{"formula": "α-cristobalite SiO₂(101) with 4.9 F atoms per nm²", "case": "ligand transfer F* + SOCl2 → Cl* + SOFCl, which hands Cl to a top Si atom (originally bonded to 3 O and 1 F), 1.63 nm² supercell", "xc": "rev-vdW-DF2//r2SCAN+rVV10", "remark": "not checked against measurements", "adsorption energy before reaction (negative if bound) [eV]": -0.28, "reaction energy (from the separated reactants to the separated products) [eV]": 0.50, "reaction energy (from the separated reactants to the adsorbed products, before desorption) [eV]": 0.34, "desorption energy of the gaseous product [eV]": 0.15}
{"formula": "otherwise H-passivated Si(001)-2×1 surface with non-rebonded SB steps", "case": "reaction SiH4(g) → SiH3* + H* (dissociative adsorption) at two neighbouring atoms of a step's edge (bare Si and bare Si), 4.73 nm² supercell", "xc": "rev-vdW-DF2//r2SCAN+rVV10", "remark": "not checked against measurements", "adsorption energy before reaction (negative if bound) [eV]": -0.22, "reaction energy (from the separated reactants to the product) [eV]": -2.28}